Calculated properties

## InP(001)-2×2:H, neutral Cd atom on In's site, one hydrogen atom per dimer, 1.39 nm² surface cell
r2SCAN+rVV10 results
remark: this method missed its lab check
segregation energy from the tenth atomic layer to the second atomic layer (negative if favourable): -0.34 eV
segregation energy from the tenth atomic layer to the fourth atomic layer (negative if favourable): -0.29 eV
segregation energy from the tenth atomic layer to the sixth atomic layer (negative if favourable): -0.04 eV
segregation energy from the tenth atomic layer to the eighth atomic layer (negative if favourable): -0.04 eV